| Compound | Symmetry | Theory | Result |
|---|---|---|---|
| SrCdAs2O7 | P-1 | r2SCAN meta-GGA | elastic constant C24 3.5 GPa; elastic constant C25 -1.5 GPa; elastic constant C26 -9.4 GPa; elastic constant C34 8.2 GPa; elastic constant C35 -5.0 GPa; elastic constant C36 -0.5 GPa |
| AgBi2S3Te | R-3m, #166 | r2SCAN+rVV10 | elastic constant C11 86.2 GPa; elastic constant C12 55.1 GPa; elastic constant C13 39.6 GPa; elastic constant C33 65.2 GPa; elastic constant C44 8.8 GPa; elastic constant C14 3.6 GPa |